Computed values

Ni₃Y₂ [Cmce, #64] by r2SCAN meta-GGA -> E_form -0.38 eV atom⁻¹
Hf₄Te₃SH₄Br₄ [R3m, #160] by PET-OMat-S+D3(BJ) (machine-learned potential) -> elastic constant C44 9.79 GPa, highest Gamma-point phonon wavenumber of the calculated cell 1330 cm-1, mixing energy relative to HfSHBr and HfTeHBr in the R3m structure 4.232 meV atom⁻¹, Poisson's ratio from the Hill-averaged bulk and shear moduli 0.252
PtHf₂Ge₂ [C2/m, #12] by r2SCAN meta-GGA -> atomic volume 17.7 Å3/atom
Ga₂Al₂HgSb₄Te [Pm, #6] by r2SCAN meta-GGA -> CBM effective mass 0.13 m_e